First-principles data

Q: What does r2SCAN give for Ba2Ga3Si in Fmmm (remark: doubtful: two programs disagree under PBEsol)?
A: The lattice constant a is 8.672 Å.

Task: estimate the r2SCAN result for Zr<sub>3</sub>PtPd<sub>2</sub>Al<sub>3</sub> in P31m.
Answer: lattice constant a 6.836 Å and lattice constant c 3.943 Å

Task: estimate the HSE06 result for a Si atom occupying an As lattice site in NaH<sub>4</sub>AsO<sub>5</sub> in P2<sub>1</sub>/m (1 in 4).
Answer: lattice constant a 5.765 Å, lattice constant b 7.118 Å, lattice constant c 5.780 Å, mean distance from the doped site to its 4 nearest neighbours 1.630 Å and change in volume per atom 1.059 %

Q: What does r2SCAN+rVV10 give for a Fe atom occupying a Sb lattice site (site 2 of 2) in GeSb<sub>2</sub>Te<sub>4</sub> in R3m (1 in 8)?
A: The lattice constant a is 4.184 Å, the lattice constant c is 42.40 Å, the mean distance from the doped site to its 6 nearest neighbours is 2.854 Å and the change in volume per atom is -2.916 %.

Q: What does r2SCAN give for Fe5Pd in P2/m?
A: The lattice constant a is 4.174 Å, the lattice constant b is 2.926 Å, the lattice constant c is 6.496 Å, the density is 8.528 g/cm³, the mean distance to the nearest neighbour is 2.473 Å and the mean distance from Pd to its 8 nearest neighbours is 2.574 Å.

Q: What does r2SCAN+rVV10 give for TlAu3O6 in C2/m?
A: The lattice constant a is 10.54 Å, the lattice constant b is 6.728 Å and the lattice constant c is 4.057 Å.

Task: estimate the r2SCAN result for an In atom occupying a Hg lattice site in K<sub>2</sub>HgSnSe<sub>4</sub> in I-42m (1 in 4).
Answer: lattice constant a 8.114 Å, lattice constant c 7.052 Å, mean distance from the doped site to its 4 nearest neighbours 2.627 Å and change in volume per atom -0.162 %

Task: estimate the r2SCAN result for a Pb atom occupying a Mg lattice site in MgLaPd<sub>4</sub>In<sub>2</sub> in R-3m (1 in 4).
Answer: lattice constant a 4.568 Å, lattice constant c 26.39 Å, mean distance from the doped site to its 8 nearest neighbours 2.813 Å and change in volume per atom 1.607 %